Calculations on gaseous Pt(CO)2(thf) (name: dicarbonyl(tetrahydrofuran)platinum) with ωB97M-V//ωB97X-D3(BJ) yield a Pt 5d component of the MO emptied upon vertical ionization of 52 %, an O 2p component of the MO emptied upon vertical ionization of 16 %, a Pt 6s component of the MO emptied upon vertical ionization of 15 %, a C 2p component of the MO emptied upon vertical ionization of 9 % and an RMS radius of the orbital vacated by vertical ionization of 1.7 angstrom.